Computed values

Calculations on the reaction Rh(MeCp)(chd)* + O* → Rh(MeCp)* + cyclo[CH(O)CH2CH2CHCHCH]* on Rh(111) precovered with 7.6 O per nm² (1.57 nm² cell, chd: 1,3-cyclohexadiene) with harmonic transition-state theory on optB88-vdW//rev-vdW-DF2 (remark: the same calculation in rev-vdW-DF2 missed its lab check on clean surfaces' barriers; includes a transfer of charge that depends on the cell, and is probably overstated; the layer has a lower arrangement that the search missed; the layer rearranges into a higher form than its reference, and a lower one may exist; the search may have missed a lower arrangement of the layer; the path may rise further; only an estimate, as no saddle converged; may be too fast, as any rise to the separated fragments isn't counted) yield a common logarithm of the rate constant of the forward reaction in s⁻¹ per site, at 200 °C and unit coverages of -1.3, a common logarithm of the rate constant of the forward reaction in s⁻¹ per site, at 300 °C and unit coverages of 1.1 and a common logarithm of the rate constant of the forward reaction in s⁻¹ per site, at 400 °C and unit coverages of 2.8.